Simulation summary

## FeCa₃O₄ [Pm-3m]
EV93 results
calculated band gap: 0.00 eV

## In5P2AsSb2 [F222], Fe substituting for In (next to 4 Sb), 1 in 15
r2SCAN results
substitution energy: 1.42 eV

## trigonal BaSi₂ [P-3m1]
PBEsol results
density of states within about 0.4 eV of the Fermi level: 0.366 states/eV per atom

## LiK₅Sb₂ [R-3m], (10-10) surface plane, thickness t = 5.1 Å
HSE06 results
electron affinity: 1.60 eV

## L21-AlNi₂Ti, (110) surface plane, thickness t = 6.2 Å
r2SCAN results
work function: 4.23 eV

## Pd3AuCu [C2/c]
PBEsol results
formation energy: -0.06 eV/atom

## L10 AlMn, Ag_Mn, 1/16 substitution
PET-OMat-S (machine-learned potential) results
substitution energy: 0.99 eV

## delta-SnAu [P6₃/mmc], Y_Sn, 12.5% Y-doped
HSE06 results
density of states within about 0.4 eV of the Fermi level: 0.319 states/eV per atom